[ensemble Monte Carlo (on r2SCAN's valleys corrected by HSE06)] chalcopyrite BeSiAs2 in I-42d: drift velocity of electrons at 100 kV/cm and 600 K = 0.71 10⁷ cm/s
[ensemble Monte Carlo (on r2SCAN's valleys corrected by HSE06)] Cu2AlBS4 in I-4: drift velocity of electrons at 100 kV/cm and 600 K = 0.78 10⁷ cm/s